DFT results

MS2 predicts that a Pt substitutional on Pd in cubic Cs2PbPdCl6 (Fm-3m) (1 of 4 replaced) has an electronic density of states near the Fermi level (within about 0.4 eV) of 0.369 states/eV per atom.
HSE predicts that orthorhombic Nb4Mo3Rh (Pmmm) has an electronic density of states near the Fermi level (within about 0.4 eV) of 0.474 states/eV per atom.
r²SCAN+D4 predicts that a S substitutional on Cl in monoclinic K4HClBr2 (P2/m) (1 of 4 replaced) has a total spin moment per cell of 1 μ_B.
AM05 gives the neutral vanadium vacancy in tetragonal KAg2VO4 (I-42m) (32-atom cell, μi = μi(pure element)) (remark: doubtful: it includes the strain energy of another functional's geometry) a defect formation energy of 12.86 eV.
GGA-PBEsol gives the neutral Ag vacancy in rhombohedral AgF2H (R-3m) (32-atom cell, μi = μi(pure element)) a defect formation energy of 0.19 eV.
BEEF-vdW gives a C substitutional on N (6-fold site) in rhombohedral Ca3Ta3WN8 (R-3m) (1 of 16 replaced) (remark: doubtful: it includes the strain energy of another functional's geometry) an energy of substitution of 1.83 eV.
HSEsol gives the (001) facet of orthorhombic Ta5W6Mo (Immm) (13.5 Å thick film) a theoretical Eg of 0.00 eV.
HSE predicts that a Sb substitutional on Lu in M'-LuTaO4 (1 of 4 replaced) has a theoretical largest spacing between adjacent energy levels near the Fermi level of 3.842 eV and a theoretical E_LUMO − E_HOMO of 3.842 eV.
GGA-PBEsol gives the neutral Au vacancy in tetragonal CrAu2 (I4/mmm) (supercell of 24 atoms) an electronic density of states near the Fermi level (within about 0.4 eV) of 0.704 states/eV per atom, a total spin moment per cell of 0.044 μ_B, a maximum local spin moment of 3.461 μ_B and an electron spin polarization in an energy window around EF of -1.00 %.
WC predicts that the (110) facet of tetragonal ZrTiCoPd (P4mm) (8.3 Å thick film) has an electronic density of states near the Fermi level (within about 0.2 eV) of 0.917 states/eV per atom.
rVV10 gives monoclinic ScInS3 (P21/m) a formation energy per atom of -1.31 eV per atom.
GGA-PBEsol predicts that a film with its surfaces parallel to the (100) planes of EuTiO3Cl (thickness ~9 Å, S replacing the outermost O atoms) has an average nearest-neighbor distance of 2.118 Å, a thickness excluding van der Waals radii of 10.66 Å and a shortest interatomic distance between a substituted site and the remainder of the film of 2.585 Å.